[RPBE//rev-vdW-DF2] CO adsorbed on Mo(110) (remark: the same calculation in rev-vdW-DF2 missed its lab check): adsorption energy E_ads (negative = bound) = -1.45 eV, ΔEf (vs. CH4(g), H2O(g), H2(g)) = 1.27 eV